compound  system  method  remark  result
dissociation of Al(acac)* into Al* and acac* on Mo(111)  acac: acetylacetonate  RPBE//rev-vdW-DF2  DFT didn't follow the whole path  activation energy from the adsorbed reactant 0.79 eV
the reaction Ni(CH3NC(CH3)NCH2)* → Ni* + CH3NC(CH3)NCH2* on Al/Ni-terminated NiAl(110)  -  optB88-vdW//rev-vdW-DF2  the same calculation in rev-vdW-DF2 missed its lab check  activation energy from the adsorbed reactant 0.54 eV
bond scission of adsorbed CCHCH2CCCH2CH2CO that gives CCHCHCCCH2CH2CO* and H* on ruthenium (0001)  -  r²SCAN+rVV10//rev-vdW-DF2  the same calculation in rev-vdW-DF2 missed its lab check  activation energy from the adsorbed reactant 0.51 eV
CH2C(C)O(a) → CH2CO(a) + C(a) on the platinum (111) surface  -  r²SCAN+rVV10//rev-vdW-DF2  the same calculation in rev-vdW-DF2 missed its lab check  activation energy from the adsorbed reactant 0.62 eV
elementary step CHOH* + * → CH* + OH* on Si-terminated TiSi2(111) in the C54 phase  -  rev-vdW-DF2  this method missed its lab check  activation energy from the adsorbed reactant 0.38 eV
loss of one O atom from adsorbed HCO to the Rh(111) surface, leaving CH* and O*, at a CHC precoverage of 4.0 per nm²  cell cross-section 1.01 nm^2  optB88-vdW//rev-vdW-DF2  the same calculation in rev-vdW-DF2 missed its lab check on clean surfaces' barriers; the surface itself rearranges; the layer rearranges into a lower form than its reference; counts from the reactant's rearranged layer  activation energy from the adsorbed reactant 1.68 eV
NbF4* → NbF3* + F* on the Si-terminated NbSi2(10-12) surface  -  r²SCAN+rVV10//rev-vdW-DF2  the same calculation in rev-vdW-DF2 missed its lab check; the surface itself rearranges  activation energy from the adsorbed reactant 0.18 eV
the reaction Mo((CH3)3CN)2(N(CH3)2)2* → Mo((CH3)3CN)2(CH3NCH2)(N(CH3)2)* + H* on Si-terminated Mo3Si(110)  -  optB88-vdW//rev-vdW-DF2  the same calculation in rev-vdW-DF2 missed its lab check  activation energy from the adsorbed reactant 0.86 eV; TS energy vs. gas-phase reactant -2.32 eV
dissociation of adsorbed NH2 into adsorbed NH and H on the N/Ti-terminated TiN(100) surface  -  r²SCAN+rVV10//rev-vdW-DF2  the same calculation in rev-vdW-DF2 missed its lab check  activation energy from the adsorbed reactant 1.67 eV
the reaction CHCCCHCHC* → CCHCHCCC* + H* on Al/Ir-terminated IrAl(110)  -  r²SCAN+rVV10//rev-vdW-DF2  the same calculation in rev-vdW-DF2 missed its lab check  activation energy from the adsorbed reactant 0.91 eV
elementary step CHNH* → CNH* + H* on the N-terminated (10-11) surface of ε-phase TaN  -  optB88-vdW//rev-vdW-DF2  the same calculation in rev-vdW-DF2 missed its lab check  activation energy from the adsorbed reactant 1.58 eV
scission of CH2N* into HCN* and H* on the (011) face of PtSi terminated by Si (axes b < a < c)  -  rev-vdW-DF2  this method missed its lab check  activation energy from the adsorbed reactant 1.08 eV